Simulation summary

r2SCAN gives the (10-2) facet of In8Sn2O15 in C2/c, no. 15 a work function of 3.85 eV.
r2SCAN predicts that the (11-2) facet of Pd7Te3 in C2/m, no. 12 has a work function of 4.72 eV.
r2SCAN predicts that the (10-1) facet of Zr8Re in C2/m, no. 12 has a work function of 3.85 eV.
r2SCAN predicts that the (210) facet of NbTc2Ge in Fm-3m, no. 225 has a work function of 4.02 eV.
r2SCAN predicts that the (310) surface of A15 W3Si in Pm-3n has a work function of 4.53 eV.
r2SCAN+rVV10 predicts that the (010) surface of Cu2ZnS6 in Pnnm has a work function of 5.25 eV.
r2SCAN+rVV10 predicts that the (001) facet of Sm3Bi4 in P4/nmm, no. 129 has a work function of 4.24 eV.
PBEsol gives the (11-22) facet of Tm5Pb3Ge in P63/mcm, no. 193 a work function of 3.75 eV.
r2SCAN predicts that the (10-1) facet of Hf3CN in C2/m, no. 12 has a work function of 3.38 eV.
r2SCAN gives the (210) facet of Ca3AlO in Pm-3m, no. 221 a work function of 2.77 eV.
r2SCAN+rVV10 predicts that the (31-1) surface of TiWO4 in C2/m has a work function of 4.45 eV.
r2SCAN+rVV10 predicts that the (001) facet of Ag3Br in I4/mmm, no. 139 has a work function of 5.64 eV.